Computed values

rVV10 predicts that Sn₂TiSe₆ (C2/m) (on the lattice of HfSn2Se6) has a density of states within about 0.2 eV of the Fermi level of 0.357 states/eV per atom.
r2SCAN+rVV10 predicts that AlCuTa (P-62m) has a density of states within about 0.2 eV of the Fermi level of 0.457 states/eV per atom.
LDA (VWN) gives AlCuAu (Ama2) a density of states within about 0.2 eV of the Fermi level of 0.271 states/eV per atom.
MS-B86bl predicts that Al₄CuAg₃ (P4/mmm) (on the lattice of Ru3CuAl4) has a density of states within about 0.2 eV of the Fermi level of 0.286 states/eV per atom.
MS-PBEl predicts that Sn₃Se₄Te₂ (P3m1) (at 1 GPa) has a density of states within about 0.2 eV of the Fermi level of 0.193 states/eV per atom.
SCAN gives FeSi-type AlPt (-1.6% biaxial strain in the (111) plane) a density of states within about 0.2 eV of the Fermi level of 0.180 states/eV per atom.
HSE03 predicts that L11 CuPt (R-3m) (+4.5% biaxial strain in the (11-20) plane, other dimensions held) has a density of states within about 0.2 eV of the Fermi level of 0.350 states/eV per atom, a mean Fermi velocity of 9.592 10⁵ m/s, an energy relative to the unstrained cell of 69.02 meV/atom and a mean in-plane stress, positive in tension of 15.78 GPa.
mBEEF predicts that InAuSb2 (Cmmm) has a density of states within about 0.2 eV of the Fermi level of 0.534 states/eV per atom and a mean Fermi velocity of 7.157 10⁵ m/s.
HSE06 predicts that In₂Se (P-3m1) has a density of states within about 0.2 eV of the Fermi level of 0.254 states/eV per atom and a mean Fermi velocity of 8.393 10⁵ m/s.
GGA-PBEsol gives IrPtAl2 (Fm-3m) a density of states within about 0.2 eV of the Fermi level of 0.599 states/eV per atom, a mean Fermi velocity of 5.084 10⁵ m/s, a Drude plasma energy (mean over directions) of 6.460 eV and a resistivity times mean free path, ρλ (mean over directions) of 7.968 10⁻¹⁶ Ω m².
GGA-PBEsol predicts that Ba2CoAgC (P4/mmm) (at 3 GPa) has a density of states within about 0.2 eV of the Fermi level of 0.569 states/eV per atom.
PBEsol+SOC predicts that Ta2Pb (I4/mmm) (-3.6% biaxial strain in the (110) plane, other dimensions held) has a density of states within about 0.2 eV of the Fermi level of 0.400 states/eV per atom and a mean Fermi velocity of 4.673 10⁵ m/s.